reaction MoH2Cp2* → MoHCp2* + H* on Mo(110) precovered with 11.4 O per nm², 1.75 nm² cell
functional: harmonic transition-state theory on rev-vdW-DF2
remark: this method missed its lab check on clean surfaces' barriers; the layer has a lower arrangement that the search missed; the barrier may be far too high, as the path may not begin at the reactant's lowest pose; the layer rearranges into a higher form than its reference, and a lower one may exist; a lower path, on which other bonds change too, may exist; may be too fast, as any rise to the separated fragments isn't counted
lg(k_fwd/s⁻¹) at 200 °C: -4.8
lg(k_fwd/s⁻¹) at 300 °C: -1.6
lg(k_fwd/s⁻¹) at 400 °C: 0.7
log₁₀ of the reaction probability per gas-surface collision at 300 °C, without blocking by the layer: -3.6

reaction Ru(dmpd)* → Ru* + dmpd* on Ru(10-15), dmpd: 2,4-dimethylpentadienyl
functional: harmonic transition-state theory on optB88-vdW//rev-vdW-DF2
remark: the same calculation in rev-vdW-DF2 missed its lab check on barriers; an earlier saddle may be higher
lg(k_fwd/s⁻¹) at 200 °C: 9.9
lg(k_fwd/s⁻¹) at 300 °C: 10.4
lg(k_fwd/s⁻¹) at 400 °C: 10.7
log10 kb (s⁻¹ per site, unit coverages) at 300 °C: 8.2